{"compound": "the reaction SiH2I* → SiH2* + I* on Si-terminated C54-TiSi2(111)", "method": "harmonic transition-state theory on rev-vdW-DF2", "remark": "this method missed its lab check on barriers", "log10 of the forward rate constant in s⁻¹ (200 °C)": 11.6, "log10 of the forward rate constant in s⁻¹ (300 °C)": 11.7, "log10 of the forward rate constant in s⁻¹ (400 °C)": 11.8, "log10 of the backward rate constant in s⁻¹ (300 °C, per site at unit coverages)": 10.0}
{"compound": "CHCC/CoSi2(111) (Si-terminated)", "method": "RPBE//rev-vdW-DF2", "remark": "the same calculation in rev-vdW-DF2 missed its lab check", "formation energy (against CH4(g) and H2(g)) [eV]": 5.99}
{"compound": "gaseous MnCl(CO)2", "system": "name: dicarbonylchloromanganese", "method": "binary-encounter-Bethe (BEB) theory on Hartree-Fock orbitals with an ωB97M-V threshold", "remark": "not checked against measurements; Hartree-Fock's electronic state may differ from DFT's", "electron-impact ionization rate coefficient (Maxwellian electrons, kT = 2 eV) [m³/s]": 4e-16, "electron-impact ionization rate coefficient (Maxwellian electrons, kT = 3 eV) [m³/s]": 2.5e-15, "electron-impact ionization rate coefficient (Maxwellian electrons, kT = 5 eV) [m³/s]": 1.4e-14, "electron-impact ionization rate coefficient (Maxwellian electrons, kT = 10 eV) [m³/s]": 7.1e-14}
{"compound": "amorphous SiO2", "system": "reaction Si-O + HBr → Si-Br + H-O of one molecule with one Si-O bond, at one 1.62 Å bond picked for a low product, with the attacked Si bonded to 4 O, and the leaving O to 2 Si at an angle of 143° to the bond", "method": "r²SCAN+rVV10", "remark": "this method missed its lab check on reaction energies; a learned potential made the glass", "reaction energy (from the free gas and the empty glass, negative if favourable) [eV]": -0.32}
{"compound": "*SiHCl → *SiCl + *H on NiSi2(111) (Si-terminated)", "method": "rev-vdW-DF2", "Si-H distance in the transition state (breaking bond) [Å]": 1.93, "magnitude of the transition state's imaginary frequency (rigid slab) [cm-1]": 695, "net Bader charge on the adsorbate in the transition state [e]": -0.25, "zero-point correction to the forward barrier [eV]": -0.09}
{"compound": "aqueous cleavage of the Si-C bond of SiF-CH2 at a corner of the cage Si4(CH2)6, whose other corners bear H (a cluster model of SiC) by acid hydrolysis with H3O⁺", "system": "1 M etchant, +3 explicit H2O, direct reaction, no adduct formed", "method": "PBE0-D3(BJ)/SMD//B3LYP-D4", "remark": "this method missed its lab check; the change with temperature is unreliable; probably too high, as the hydronium must stay beside the bond", "log10 of the Eyring rate per bond in s⁻¹ (80 °C, 1 mol/L of etchant)": -16.1, "log10 of the Eyring rate per bond in s⁻¹ (160 °C, 1 mol/L of etchant)": -12.1}
{"compound": "conversion of the ring species cyclo[CH2CH2CH2CH2CH2CH]* to cyclo[CH2CH2CH2CH2CHCH]* with release of H* onto Mo(111)", "method": "harmonic transition-state theory on RPBE//rev-vdW-DF2", "log10 of the forward rate constant in s⁻¹ (200 °C)": 9.0, "log10 of the forward rate constant in s⁻¹ (300 °C)": 9.8, "log10 of the forward rate constant in s⁻¹ (400 °C)": 10.3, "log10 of the backward rate constant in s⁻¹ (300 °C, per site at unit coverages)": 8.1}
{"compound": "reaction (Cp)* → CHCHCHCHCH* on Ni/Si-terminated NiSi(010) (axes b < a < c)", "method": "r²SCAN+rVV10//rev-vdW-DF2", "remark": "not checked against measurements; the surface itself rearranges", "reaction energy (each species adsorbed separately) [eV]": 0.46}
{"compound": "β-Si3N4", "system": "vacancy–silicon complex (Va(N)–Si(N)), charge -1, spin 1/2, on the N site with 3 Si at a mean 1.74 Å and the N site with 3 Si at a mean 1.74 Å, about C1 symmetry, nucleus: N with 3 Si at 1.73 to 1.74 Å, 6.03 Å from the atom with the most spin", "method": "HSE06", "remark": "this charge is never the stable one", "isotropic ¹⁴N hyperfine coupling a [MHz]": 7.54, "axial ¹⁴N hyperfine coupling b (A∥ = a + 2b) [MHz]": 0.76, "quadrupole coupling eQVzz/h of ¹⁴N [MHz]": -2.53, "field-gradient asymmetry η": 0.03, "net spin on the atom (in its Voronoi cell) [electrons]": 0.016, "net s spin on the atom (in its PAW sphere) [electrons]": 0.002}
{"compound": "the gas-phase dissociative ionization e⁻ + SiF2(NH2)2 → SiF2(NH2)⁺ + NH2 + 2 e⁻", "method": "B2GP-PLYP-D3(BJ)//ωB97X-D3(BJ)", "remark": "not checked against measurements", "thermochemical threshold energy at 0 K [eV]": 12.50}
{"compound": "reaction Ru(acac)2(CO)2(g) + 18 O3(g) → Ru(s) + 12 CO2(g) + 7 H2(g) + 18 O2(g)", "system": "acac: acetylacetonate", "method": "RPBE//rev-vdW-DF2", "remark": "this method missed its lab check, putting depositions too far uphill", "electronic reaction energy [eV]": -61.37, "reaction free energy with each gas at 1 bar (200 °C) [eV]": -73.92, "reaction free energy with each gas at 1 bar (300 °C) [eV]": -76.32, "reaction free energy with each gas at 1 bar (400 °C) [eV]": -78.68}
{"compound": "shorted KNbO3-based FeCAP (P4mm phase, (001) orientation) with Ag(001) electrodes", "system": "17 cation planes thick, ending in KO, fcc Ag strained to fit the film, abrupt single-domain model, at the interface that the polarization points away from", "method": "r²SCAN+rVV10", "remark": "not checked against measurements", "areal density of contacts from the film's O to the electrode's Ag [per nm²]": 6.3, "shortest length of contacts from the film's O to the electrode's Ag [Å]": 2.12, "mean length of contacts from the film's O to the electrode's Ag [Å]": 2.12, "areal density of contacts from the film's K to the electrode's Ag [per nm²]": 31.7, "shortest length of contacts from the film's K to the electrode's Ag [Å]": 2.88, "mean length of contacts from the film's K to the electrode's Ag [Å]": 3.52}